1. Pd2GaSb (Pmn21, no. 31): MACE-MPA-0 (machine-learned potential) shear modulus (Hill average) 30.80 GPa, Young's modulus (Hill average) 82.83 GPa
2. MgVAsO6 (Cm, no. 8): PBEsol mean electronic relative permittivity 3.756, long-wavelength refractive index (mean over directions) 1.938
3. alpha-NaAlO2, neutral sodium vacancy (V_{Na}), biaxially strained by +1.2% in the (0001) plane (ordered-cell indices), supercell of 28 atoms: PBE+rVV10L net spin moment of the cell 0.999 μB, largest spin moment on one atom 0.089 μB
4. HfTiN (Cmmm): PBE (remark: doubtful: it includes the strain energy of another functional's geometry) formation energy -1.31 eV per atom
5. Pt (110) surface (Fm-3m, no. 225), film thickness 7.0 Å: PBE mean distance to the nearest neighbour 2.672 Å, distance between the film's outermost nuclei 5.318 Å, shortest distance between two atoms 2.659 Å
6. chalcopyrite MgSiN2 (110) surface, film thickness 11.4 Å: HSE06@PBE electron affinity 2.24 eV
7. delta′-Ti2N, phosphorus substituting for nitrogen (P_{N}), 1/10 substitution: LDA density of states within about 0.4 eV of the Fermi level 0.538 states/eV per atom
8. Nb (111) surface (Im-3m, no. 229), film thickness 13.2 Å: PBE work function 3.95 eV [experiment: work function = 4.37 eV (single crystal, (111) face, recommended from several methods)]